DFT results

* extra N atom at an interstitial site near the SiO2/Si3N4 interface, distance to interface 1 = 5.9 Å, in a-Si3N4, CN(Si) = 3 at q = +1, CN(Si) = 3 at q = -1: HISS (remark: one site in one model; shallow levels aren't counted; the defect moves or rebonds away from this site) q(EF = E_VBM), a-Si3N4 1 e, stable charge state at the CBM of amorphous Si3N4 -1 e